With r2SCAN+rVV10, we obtain for Na2TlYCl6 (space group R-3) an average net Bader charge per Na atom of 0.89 e, an average net Bader charge per Tl atom of 0.77 e, an average net Bader charge per Y atom of 2.18 e and an average net Bader charge per Cl atom of -0.79 e.